ωB97M-V/SMD//B3LYP-D4 predicts that the first intermediate in the aqueous cleavage of the Si-Si bond of SiH2(OH)-SiH2SiH3 (a cluster model of silicon) by F⁻ (3 further explicit waters, etchant at 1 mol/L, associative path; at this point: adduct) has a Wiberg bond index of the Si–Si bond to the leaving group of 0.92, a charge of the central Si in Knizia's intrinsic atomic orbital scheme of 0.95 e, a q_IAO(leaving Si) of 0.12 e and a Si–F Wiberg index for the newly created bond of 0.40.

ωB97M-V/SMD//B3LYP-D4 predicts that the first transition state in the aqueous oxidation of the Si-Si bond of SiH2(OH)-Si(SiH3)2GeH3 (a cluster model of SiGe) by HO2⁻ (3 further explicit waters, etchant at 1 mol/L, multistep oxidation; at this point: Si-O forms) has a Wiberg bond index of the Si–Si bond to the leaving group of 0.90, a charge of the central Si in Knizia's intrinsic atomic orbital scheme of 0.93 e, a q_IAO(leaving Si) of -0.18 e and a Wiberg bond order (WBO) of the forming silicon–oxygen bond of 0.21.